AlNb3 (space group Pm-3n), freestanding [111]-oriented nanowire, 0.63 nm in diameter,, 16 atoms per repeat, as Al4Nb12, 300 K, current along the wire; DFT-r2SCAN (remark: not checked against measurements; partly reconstructed from the ideal cut; magnetic here, unlike the bulk, perhaps spuriously; functionals differ widely on its moments; its moments gain little, and may vanish with more k-points); ballistic conductance (Fermi level shifted by -0.2 eV): 1.65 G₀; ballistic conductance (Fermi level shifted by -0.1 eV): 0.780 G₀; ballistic conductance (Fermi level shifted by +0.1 eV): 0.685 G₀; ballistic conductance (Fermi level shifted by +0.2 eV): 0.906 G₀